Computed values

crystal & system & theory & remark & result \\
\hline
Sb-for-Si substitution at an undercoordinated Si site (three Si–N back bonds, one dangling bond) near the interface in SiO2-capped Si3N4 & a-Si3N4 side of interface 1, d = 6.8 Å & DFT-HSE06 & one site in one model & total spin magnetic moment (q = +1) 1 μB; d(Sb–N), shortest bond of the Sb atom, q = +1 2.001 Å; IAO atomic charge of Sb for the defect in charge state +1 1.47 e; maximum Hirshfeld spin moment on a single atom (Sb), charge state +1 0.31 μB \\
isolated Sc atom on substrate-free single-layer h-BN with a 21.8° misorientation tilt boundary of pentagons and heptagons having homonuclear B-B bonds & where the adatom comes to rest from above, 2D periodic sheet model with 96 atoms & r2SCAN+rVV10 & the cell has a second, opposite boundary & ε_HOMO relative to E_vac on the atom's side -3.37 eV; lowest unoccupied eigenvalue aligned to the electrostatic vacuum potential on the atom's side -2.34 eV \\
amorphous In-Ga-Zn oxide (In:Ga:Zn = 3:1:2) & O atom (bonded to 3 In and 1 Zn at 1.98 to 2.20 Å), defect-free, quenched sample 3 & HSE06 on r2SCAN geometries & such values missed their lab check; a learned potential made the glass & ¹⁷O quadrupolar coupling constant C_Q 1.23 MHz \\
gas-phase dissociation SiPh(OMe)2 → SiPh(OMe) + OCH3 & - & B2GP-PLYP-D3(BJ)//ωB97X-D3(BJ) & not checked against measurements & energy required to break the bond at T = 0 K 3.26 eV \\
the aqueous conversion of [Ag(C2H8N2)(H2O)2]⁺ (roughly tetrahedral, singlet, ligand bound by 2 amine N) to [Ag(C2H8N2)(H2O)]⁺ (trigonal planar, singlet, ligand bound by 2 amine N) & balanced by liquid water; ligand, in any protonation state: ethylenediamine & r2SCAN-D4/SMD//B3LYP-D4 with no outer waters & not checked against measurements & standard Gibbs free energy change at 25 °C -5.5 kJ mol⁻¹ \\
gas-phase reaction Hf(CH3)2Cp2 + SiF(OH)(OSiH3)2 → Hf(OSiF(OSiH3)2)(CH3)2Cp + CpH & second reactant: a molecular model of a silanol beside a fluoride; surface modeled: silica & PW6B95-D3(BJ)//ωB97X-D3(BJ) & not checked against measurements & ΔrH(298 K) -8.9 kJ mol⁻¹ \\
Y-substituted wurtzite Al0.67Sc0.33N (16.7% cation-site substitution) & (0001) film, εxx = εyy = -3%, single SQS cell (Al24Sc16Y8N48) & r2SCAN+rVV10 & - & V/N_cation 24.66 Å³; lattice constant ratio (c/a) 1.582; average internal parameter u 0.3889; mean in-plane stress (tensile positive) -6.8 GPa \\
O⁻ formation from gaseous Ni(O)H by electron-induced ion-pair dissociation, leaving NiH⁺ & - & B2GP-PLYP-D3(BJ)//ωB97X-D3(BJ) & not checked against measurements; a ground state's spin is unsure & thermochemical threshold at 0 K 9.89 eV \\
Na on Ta's site in amorphous TaN & mean over sites & PBEsol on r2SCAN geometries & not checked against measurements; a learned potential made the glass; only 1 site gave a value; sites were chosen for an easy hop of the host's atom & binding energy with an adjacent tantalum vacancy, positive when binding is favorable 0.10 eV; Em into a neighbouring V_Ta 0.15 eV; ΔQ relative to Ta self-diffusion (ΔEm − Eb, vacancy mechanism, Eb > 0 for attraction) -1.23 eV \\
bcc Mo with interstitial O at its asymmetric 48.9° Σ51 grain boundary (1 -4 0)/(-10 -2 7) & MLFF-screened site, rank 2 out of 121 counting from the most stable, areal solute concentration 0.81 atoms/nm² & r2SCAN + Landauer transport & this method missed its lab check on pure metals' clean boundaries & change in specific resistance relative to the clean grain boundary 0.036 fΩ m²; RA 1.05 fΩ m²; mean electron reflection probability for incidence from the (1 -4 0) grain 57.2 %; mean electron reflection probability for incidence from the (-10 -2 7) grain 55.0 %; area-normalised Landauer conductance, G/A 0.5322 ×10¹⁵ S/m² \\
corundum-type gallium(III) oxide & Sb_Ga, +2 charge state, 1 × 10²⁰ defects per cm³, excluding scattering by free carriers, isotropic average & HSE06 (partly with r2SCAN force constants) + T-matrix and Boltzmann transport & the same calculation in r2SCAN missed its lab check on dopants that give free carriers & κL (300 K, defect mass perturbation only) 14.1 W/m-K \\
wet-chemical Si-Ge bond oxidation in native-oxide-capped SiGe (cluster model Si(OSiH3)(GeH3)2-GeH3) by aqueous HO2⁻ & 3 additional explicit water molecules, 1 M etchant, stepwise oxidation & B3LYP-D4/C-PCM & this method missed its lab check; rough, as its top isn't a saddle; ωB97M-V's barriers for Ge and SiGe are far above those from measured etch rates & Gibbs free energy rise ΔG (25 °C, between the two barrier-defining points of ωB97M-V) 25.0 kJ mol⁻¹ \\
amorphous oxide with a metal composition of In:Ga:Zn = 4:1:1 & O atom (bonded to 2 In and 1 Ga; 3.69 Å from the defect) at interstitial H (charge -1; as a hydroxyl; nearest metals Ga at 2.5 Å, Zn at 2.7 Å, In at 2.7 Å, Zn at 3.1 Å and In at 3.2 Å) & DFT-r2SCAN & such values missed their lab check; a learned potential made the glass; it may ionize in a larger cell; metals trap two of the electrons, and in HSE06 such forms are almost never as stable as charge +1 & ¹⁷O quadrupolar coupling constant C_Q 4.97 MHz; electric field gradient asymmetry parameter 0.05 \\
the reaction CHCO* → CHC* + O* on Rh(111) & - & rev-vdW-DF2 & - & breaking C-O bond distance at the TS 1.90 Å; magnitude of the imaginary frequency at the transition state in the rigid-slab approximation 481 cm-1; q_Bader(ads) at the TS -0.89 e; ZPE(TS) − ZPE(reactant state) -0.06 eV \\
amorphous oxide with a metal composition of In:Ga:Zn = 10:1:1 & O atom (neighbours Zn at 2.02 Å (which has 4 O), In at 2.15 Å (5 O), In at 2.17 Å (5 O), In at 2.22 Å (6 O); H at 2.26 Å; 2.26 Å from the defect) at interstitial H (charge -1; as H on metal; nearest metals In at 1.7 Å, In at 2.2 Å, Zn at 2.3 Å, Zn at 3.4 Å and In at 3.5 Å) & DFT-r2SCAN & not checked against measurements; a learned potential made the glass; usually not the lowest form at this charge; includes a lasting rearrangement of the glass; without the cell's charged background, about 0.2 eV higher per unit of positive charge; with the core hole its sign may differ & initial-state O 1s core-level binding energy shift relative to the O average in the defect-free film 0.55 eV; initial-state oxygen 1s core-electron binding energy minus that of the same atom without the defect 0.41 eV \\
Nb–I pair (neutral atoms, isolated) & lowest electronic state found, unrestricted calculation & scalar-relativistic r2SCAN & - & spin-squared expectation value ⟨S²⟩ at 0.8 Å 0.00; spin-squared expectation value ⟨S²⟩ at 0.9 Å 0.00; spin-squared expectation value ⟨S²⟩ at 1 Å 2.01; spin-squared expectation value ⟨S²⟩ at 1.1 Å 2.01; spin-squared expectation value ⟨S²⟩ at 1.2 Å 0.00; spin-squared expectation value ⟨S²⟩ at 1.3 Å 0.00 \\